Simulation summary

With DFT-r2SCAN, we obtain for NiPtCuZn (space group F$\bar{4}$3m) an absorption of a small sphere in water (400 to 700 nm) of 18 μm²/μm³ and an absorption of a small sphere in water (700 to 1350 nm) of 4.8 μm²/μm³.
Calculations on HTeSe$_{2}$ (space group C2/m) with r2SCAN+rVV10 yield an absorption of a small sphere in water (400 to 700 nm) of 24 μm²/μm³ and an absorption of a small sphere in water (700 to 1350 nm) of 2.1 μm²/μm³.
With r2SCAN+rVV10, we obtain for Sc$_{4}$Te$_{4}$Se (space group C2/m) an absorption of a small sphere in water (400 to 700 nm) of 13 μm²/μm³ and an absorption of a small sphere in water (700 to 1350 nm) of 9.5 μm²/μm³.
With DFT-r2SCAN, we obtain for Zr$_{2}$Fe$_{3}$Cu (space group P6$_{3}$/mmc) an absorption of a small sphere in water (400 to 700 nm) of 12 μm²/μm³ and an absorption of a small sphere in water (700 to 1350 nm) of 3.4 μm²/μm³.